First-principles data

a collision-limit estimate on ωB97M-V//PBE0-D3(BJ) run on gas-phase reaction Al(iBu)3 → Al(iBu)2 + iBu (remark: not checked against measurements) finished: maximum possible log10 k∞ at 200 °C, k∞ in s⁻¹ = -16.5, maximum possible log10 k∞ at 300 °C, k∞ in s⁻¹ = -9.9, maximum possible log10 k∞ at 400 °C, k∞ in s⁻¹ = -5.2
a collision-limit estimate on CCSD(T)//PBE0-D3(BJ) run on gas-phase reaction Hf(NH2)4 → Hf(NH2)3 + NH2 (remark: not checked against measurements) finished: maximum possible log10 k∞ at 200 °C, k∞ in s⁻¹ = -30.5, maximum possible log10 k∞ at 300 °C, k∞ in s⁻¹ = -22.1, maximum possible log10 k∞ at 400 °C, k∞ in s⁻¹ = -16.2
a collision-limit estimate on ωB97M-V//PBE0-D3(BJ) run on gas-phase reaction BH2(OtBu) → BH2 + OtBu (remark: not checked against measurements) finished: maximum possible log10 k∞ at 200 °C, k∞ in s⁻¹ = -46.3, maximum possible log10 k∞ at 300 °C, k∞ in s⁻¹ = -34.9, maximum possible log10 k∞ at 400 °C, k∞ in s⁻¹ = -26.9
a collision-limit estimate on ωB97M-V//PBE0-D3(BJ) run on gas-phase reaction Al(NH2)(NMe2)2 → Al(NH2)(NMe2) + NMe2 (remark: not checked against measurements) finished: maximum possible log10 k∞ at 200 °C, k∞ in s⁻¹ = -23.3, maximum possible log10 k∞ at 300 °C, k∞ in s⁻¹ = -15.8, maximum possible log10 k∞ at 400 °C, k∞ in s⁻¹ = -10.5
a collision-limit estimate on CCSD(T)//PBE0-D3(BJ) run on gas-phase reaction [GaI]2 → 2 GaI (remark: not checked against measurements) finished: maximum possible log10 k∞ at 200 °C, k∞ in s⁻¹ = 8.8, maximum possible log10 k∞ at 300 °C, k∞ in s⁻¹ = 10.1, maximum possible log10 k∞ at 400 °C, k∞ in s⁻¹ = 11.0
a collision-limit estimate on ωB97M(2)//PBE0-D3(BJ) run on gas-phase reaction Rh(hfac)(chd) → Rh(chd) + hfac, chd: 1,3-cyclohexadiene, hfac: hexafluoroacetylacetonato (remark: not checked against measurements; a structure keeps a stray imaginary mode) finished: maximum possible log10 k∞ at 200 °C, k∞ in s⁻¹ = -34.2, maximum possible log10 k∞ at 300 °C, k∞ in s⁻¹ = -24.4, maximum possible log10 k∞ at 400 °C, k∞ in s⁻¹ = -17.5
a collision-limit estimate on PBE0-D3(BJ) run on gas-phase reaction ZrF3(OH) → ZrF2(OH) + F (remark: not checked against measurements) finished: maximum possible log10 k∞ at 200 °C, k∞ in s⁻¹ = -53.0, maximum possible log10 k∞ at 300 °C, k∞ in s⁻¹ = -40.8, maximum possible log10 k∞ at 400 °C, k∞ in s⁻¹ = -32.2
a collision-limit estimate on r²SCAN-D4//PBE0-D3(BJ) run on gas-phase reaction GeF4(py) → GeF4 + pyridine, py: pyridine (remark: not checked against measurements) finished: maximum possible log10 k∞ at 200 °C, k∞ in s⁻¹ = 8.4, maximum possible log10 k∞ at 300 °C, k∞ in s⁻¹ = 10.0, maximum possible log10 k∞ at 400 °C, k∞ in s⁻¹ = 11.1